Calculated properties

[SevenNet-0 (machine-learned potential)] ScRh2NiC (P4/mmm, No. 123): compression modulus = 198 GPa
[PET-OMat-S (machine-learned potential)] InAl2PSb2 (Imm2, No. 44): Debye temperature derived from elastic moduli = 278.8 K